DFT (r2SCAN) predicts that Mg2RhCuO6 in R3 (+3% uniaxial strain along [11-20]) (remark: doubtful: the average over energy may be far from the value at the Fermi level itself, and can even change the other way) has a density of electronic states g(E) within roughly 0.2 eV on either side of the Fermi level of 0.568 states/eV per atom. DD-RSH-CAM gives Al4CO4 in Cmc21 (+2.25% shear strain between [010] and [100]) a computed band gap Eg of 6.53 eV.